titanium tungsten cobalt silicide Ti<sub>2</sub>WCoSi<sub>4</sub> in Pm / GGA-PBEsol / mean bond length between the Co site and its 3 nearest neighbours 2.250 angstrom